Task: estimate the DFT-r2SCAN result for AsSZr in Immm.
Answer: mean Bader basin volume (Zr) 13.0 Å³, mean Bader basin volume (As) 22.9 Å³ and mean Bader basin volume (S) 22.2 Å³

Task: estimate the DFT-r2SCAN result for magnesium rhodium platinum boride (Mg₂Rh₄Pt₂B) in I4/mmm.
Answer: mean Bader basin volume (Mg) 5.2 Å³, mean Bader basin volume (Rh) 17.4 Å³, mean Bader basin volume (Pt) 20.2 Å³ and mean Bader basin volume (B) 5.3 Å³

Task: estimate the DFT-r2SCAN result for strontium palladium platinum phosphide (Sr₂Pd₂Pt₂P₃) in I-4m2.
Answer: mean Bader basin volume (Sr) 16.6 Å³, mean Bader basin volume (Pd) 18.2 Å³, mean Bader basin volume (Pt) 24.8 Å³ and mean Bader basin volume (P) 17.0 Å³

Task: estimate the DFT-r2SCAN result for intermetallic Zr₄CuGa₃ in Pmm2.
Answer: mean Bader basin volume (Zr) 16.4 Å³, mean Bader basin volume (Cu) 20.3 Å³ and mean Bader basin volume (Ga) 21.7 Å³

Q: What does DFT-r2SCAN give for intermetallic Sr₂FeCuSn₄ in Amm2?
A: The mean Bader basin volume (Sr) is 20.5 Å³, the mean Bader basin volume (Fe) is 18.4 Å³, the mean Bader basin volume (Cu) is 18.7 Å³ and the mean Bader basin volume (Sn) is 32.2 Å³.

Q: What does r2SCAN+rVV10 give for AgK₂PSe₄ in Fddd?
A: The mean Bader basin volume (K) is 22.2 Å³, the mean Bader basin volume (Ag) is 24.9 Å³, the mean Bader basin volume (P) is 14.8 Å³ and the mean Bader basin volume (Se) is 36.3 Å³.

Q: What does DFT-r2SCAN give for NaAl(CO₃)(OH)₂ in Imma?
A: The mean Bader basin volume (Na) is 9.0 Å³, the mean Bader basin volume (Al) is 3.1 Å³, the mean Bader basin volume (H) is 1.6 Å³, the mean Bader basin volume (C) is 3.2 Å³ and the mean Bader basin volume (O) is 15.6 Å³.

Task: estimate the DFT-r2SCAN result for EuGe2O5 in C2/c.
Answer: mean Bader basin volume (Eu) 16.9 Å³, mean Bader basin volume (Ge) 7.2 Å³ and mean Bader basin volume (O) 13.1 Å³